DFT results

Compound & Space group & Case & Theory & Result \\
\hline
Ni2AgCuAl6 & No. 156 & - & TASK & density of states within about 0.2 eV of the Fermi level 0.167 states/eV per atom \\
Co3Pd2Ge3 & No. 156 & same cell size and shape as Co3Pd2Ni3 & AM05 & density of states within about 0.2 eV of the Fermi level 0.910 states/eV per atom; spin polarisation near the Fermi level -21.35 %; largest spin moment on one atom 1.163 μB \\